crystal; symmetry; case; functional; result
ordered Li2S0.5Se0.5; No. 166; (11-20)-oriented surface, film thickness 8.3 Å; DFT-HSE06; theoretical minimum direct band gap 4.179 eV
ordered In0.5Ga0.5Sb; No. 156; (11-20)-oriented surface, film thickness 6.7 Å; DFT-PBE; electron affinity χ 4.21 eV